DFT results

Ti6CuAl5 (Cmmm), Hf substituting for Ti (next to 6 Al, 2 Cu and 4 Ti), 1 in 18 | PBEsol | substitution energy: 0.26 eV
Sn3Pb4S4Se3 (Cm), P-for-Se substitution (site 1 of 3), 1 in 9 | r²SCAN (remark: doubtful: it includes the strain energy of another functional's geometry) | substitution energy: 1.50 eV